DFT results

| compound | symmetry | functional | result |
|---|---|---|---|
| Sr₆Ag₂S | P2₁/c, No. 14 | r²SCAN | minimum strontium–sulfur bond distance d_min 2.95 angstrom; minimum strontium–silver bond distance d_min 3.26 angstrom |
| RbSnS₃ | P1̄, No. 2 | r2SCAN+rVV10 | nearest-neighbour spacing d(S–S) 2.10 angstrom; minimum tin–sulfur bond distance d_min 2.41 angstrom; minimum rubidium–sulfur bond distance d_min 3.35 angstrom |
| Ho(CO3)(OH) | P212121 | r²SCAN | minimum hydrogen–oxygen bond distance d_min 0.97 angstrom; minimum carbon–oxygen bond distance d_min 1.27 angstrom; minimum holmium–oxygen bond distance d_min 2.24 angstrom |
| SrPdGeN | P4/nmm | r²SCAN | minimum germanium–nitrogen bond distance d_min 1.80 angstrom; minimum palladium–germanium bond distance d_min 2.51 angstrom; minimum strontium–nitrogen bond distance d_min 2.52 angstrom |
| Co₄Si₅ | P2₁/m, No. 11 | r²SCAN | minimum cobalt–silicon bond distance d_min 2.18 angstrom |
| Nb₅WMo₄ | P4/mmm, No. 123 | r²SCAN | minimum niobium–molybdenum bond distance d_min 2.78 angstrom; minimum niobium–tungsten bond distance d_min 2.79 angstrom |
| BaPtAuBi₂ | P2₁/m, No. 11 | r2SCAN+rVV10 | minimum platinum–bismuth bond distance d_min 2.72 angstrom; minimum gold–bismuth bond distance d_min 2.90 angstrom; minimum barium–gold bond distance d_min 3.43 angstrom |
| Sc₅CO₅ | C2/m, No. 12 | r²SCAN | minimum scandium–oxygen bond distance d_min 2.11 angstrom; minimum scandium–carbon bond distance d_min 2.19 angstrom |
| C₁₆H₁₃IN₂O | P1̄, No. 2 | r2SCAN+rVV10 | minimum hydrogen–oxygen bond distance d_min 1.00 angstrom; minimum carbon–hydrogen bond distance d_min 1.08 angstrom; minimum carbon–nitrogen bond distance d_min 1.29 angstrom; nearest-neighbour spacing d(C–C) 1.38 angstrom; minimum carbon–oxygen bond distance d_min 1.40 angstrom; minimum carbon–iodine bond distance d_min 2.11 angstrom |
| Ba2AlSe4 | P21/m | r2SCAN+rVV10 | minimum aluminum–selenium bond distance d_min 2.35 angstrom; minimum barium–selenium bond distance d_min 3.22 angstrom |
| HfTiAs₂ | P3̄m1, No. 164 | r²SCAN | minimum titanium–arsenic bond distance d_min 2.62 angstrom; minimum hafnium–arsenic bond distance d_min 2.71 angstrom |
| Ba3Sr2LaTe6 | C2/m | r2SCAN+rVV10 | minimum lanthanum–tellurium bond distance d_min 3.27 angstrom; minimum strontium–tellurium bond distance d_min 3.32 angstrom; minimum barium–tellurium bond distance d_min 3.45 angstrom |
| YFe2Ga3 | Cmcm | r²SCAN | minimum iron–gallium bond distance d_min 2.42 angstrom; minimum yttrium–gallium bond distance d_min 3.09 angstrom |
| CsAuSnSe3 | C2/m | r2SCAN+rVV10 | minimum gold–selenium bond distance d_min 2.42 angstrom; minimum tin–selenium bond distance d_min 2.52 angstrom; minimum cesium–gold bond distance d_min 3.69 angstrom |
| C₅H₁₁NNiO₇S | P2₁, No. 4 | r2SCAN+rVV10 | minimum hydrogen–oxygen bond distance d_min 0.97 angstrom; minimum nitrogen–hydrogen bond distance d_min 1.02 angstrom; minimum hydrogen–carbon bond distance d_min 1.09 angstrom; minimum carbon–oxygen bond distance d_min 1.25 angstrom; minimum carbon–sulfur bond distance d_min 1.81 angstrom; minimum nickel–oxygen bond distance d_min 2.02 angstrom |
| RbCaI₃ | Cmcm, No. 63 | r2SCAN+rVV10 | minimum calcium–iodine bond distance d_min 3.09 angstrom; minimum rubidium–iodine bond distance d_min 3.63 angstrom |